Computed values

[HSE06] famatinite-type Cu3AsSe4, As-site Cr, 1 in 4 (remark: doubtful: it includes the strain energy of another functional's geometry): substitution energy = -0.43 eV
[r2SCAN] TbIr2Si2 (I4/mmm): theoretical band gap Eg = 0.00 eV